First-principles data

We ran HSE06 on SrAuSi2P3 (P2_1/m, no. 11) and found that its average distance from Sr to its 7 nearest neighbors is 3.254 angstrom.